DFT results

* 27R-SiC (R3m, rhombohedral): DFT (r2SCAN) (remark: signs depend on the cell's orientation) 33 component of the linear electro-optic tensor r -0.15 pm/V
* Ba₃Si₆O₉N₄ (P3, trigonal): DFT (r2SCAN) (remark: signs depend on the cell's orientation) 11 component of the linear electro-optic tensor r 0.11 pm/V
* ScAl₃N₄ (Cm, monoclinic): DFT (r2SCAN) (remark: signs depend on the cell's orientation) 33 component of the linear electro-optic tensor r 0.49 pm/V
* GeSi (P-6m2): DFT (r2SCAN) (remark: signs depend on the cell's orientation) 22 component of the linear electro-optic tensor r 0.02 pm/V
* chalcopyrite BeGeN₂: DFT (r2SCAN) (remark: signs depend on the cell's orientation) 63 component of the linear electro-optic tensor r -0.13 pm/V, 41 component of the linear electro-optic tensor r -0.04 pm/V
* BeAl₂SiN₄ (I4̄2m, tetragonal): DFT (r2SCAN) (remark: signs depend on the cell's orientation) 41 component of the linear electro-optic tensor r -0.64 pm/V, 63 component of the linear electro-optic tensor r -0.51 pm/V
* Li₂PO₂N (Cmc2₁, orthorhombic): DFT (r2SCAN) (remark: signs depend on the cell's orientation) 33 component of the linear electro-optic tensor r 0.46 pm/V, 23 component of the linear electro-optic tensor r 0.24 pm/V, 42 component of the linear electro-optic tensor r 0.20 pm/V, 13 component of the linear electro-optic tensor r -0.18 pm/V, 51 component of the linear electro-optic tensor r -0.10 pm/V
* Be₅Te₃Se₂ (I4̄m2, tetragonal): DFT (r2SCAN) (remark: signs depend on the cell's orientation) 51 component of the linear electro-optic tensor r -0.32 pm/V, 13 component of the linear electro-optic tensor r -0.24 pm/V